ordered Zr₀.₅Ti₀.₅Se₂ (space group P2/m) (-3% (001) biaxial strain, out-of-plane dimension fixed) was studied in HSE06+D3(BJ), where its calculated bandgap energy equals 0.00 eV.